Compound; Symmetry; Case; Functional; Result
CaZrN2; R-3m; (10-14) surface; r²SCAN; surface energy 1.06 J m⁻²
hexagonal TaAg₂; P6/mmm; -; r²SCAN; magnetic moment per atom 0.00 μ_B/atom
hexagonal ScPdSb; P6₃/mmc; -; r²SCAN; magnetic moment per atom 0.00 μ_B/atom
TiTa2C3; P-3m1; -; r²SCAN; "G-modulus 225 GPa; Young's modulus E 543 GPa"
Co2V2O7; P21/c; -; r2SCAN+U; "maximum on-site magnetic moment 2.59 Bohr magnetons; magnetisation μ_0M 0.00 T; energetic preference for ferromagnetism over the lowest-lying alternative ordering -3 meV per magnetic atom"
KNbS2; P63/mmc; -; HSE; "calculated minimum direct band gap 1.60 eV; calculated energy gap including spin-orbit interaction 1.28 eV"
rhombohedral Sb₂TeBr; R3̄m; -; r2SCAN+rVV10; E_form -0.27 eV atom⁻¹
monoclinic MgCoF₆; C2/m; -; r2SCAN+U; magnetic moment per atom 0.00 μ_B/atom
monoclinic Li₂Mn₃TiO₈; C2/m; -; r2SCAN+U; "G-modulus 67 GPa; Young's modulus E 170 GPa"
La4Au2O; I4/mmm; -; r²SCAN; bulk modulus B 72 GPa
A15 Mo3Ge; Pm-3n; (110) surface; r²SCAN; surface energy 2.48 J m⁻²
trigonal MgIn₂C₂; P3̄m1; -; r²SCAN; "density ρ 6.05 g/cm3; energy above the lowest-energy combination of other phases 812 meV per atom; cohesive energy 3.60 eV atom⁻¹"